[r2SCAN] CrCoSi (Pnma), (001)-oriented surface, terminated by Cr over Si: direction-averaged surface stress (tensile positive) = -0.3 N/m
[r2SCAN] beta-iron tetraphosphide, (131)-oriented surface, terminated by P over P and Fe: direction-averaged surface stress (tensile positive) = 0.6 N/m
[r2SCAN] Y3Ag3Ga8 (Immm), (123)-oriented surface, terminated by Ga over Ga and YAgGa: direction-averaged surface stress (tensile positive) = 1.8 N/m
[r2SCAN] SrMg2Pd (Cmcm), (010) surface, ending in Sr over 2 Mg: direction-averaged surface stress (tensile positive) = 0.5 N/m